First-principles data

Q: What does r2SCAN give for Pd<sub>4</sub>Cu<sub>3</sub>As in No. 139?
A: The permittivity at 633 nm (ε1) is -8.0 and the permittivity at 633 nm (ε2) is 22.

Q: What does r2SCAN give for Y<sub>3</sub>Os<sub>8</sub>B<sub>6</sub> in No. 69?
A: The permittivity at 633 nm (ε1) is -5.9 and the permittivity at 633 nm (ε2) is 20.